DFT results

Y3CuO in Cmcm, (041) surface by r2SCAN -> γ<sub>surf</sub> 1.15 J m⁻²
rhombohedral Ti<sub>8</sub>O<sub>13</sub> in #148 by r2SCAN -> formation enthalpy -3.19 eV atom⁻¹
monoclinic Hf<sub>2</sub>Ti<sub>2</sub>C<sub>3</sub>(201) surface in #12 by r2SCAN -> vacuum work function 3.43 eV
CaPtP in Pmc21 by r2SCAN -> D<sub>calc</sub> 7.47 g/cm3, E<sub>hull</sub> (compound itself excluded from the hull) -101 meV atom⁻¹, cohesive energy E<sub>c</sub> 5.01 eV atom⁻¹, D(E<sub>F</sub>) 0.051 per eV per atom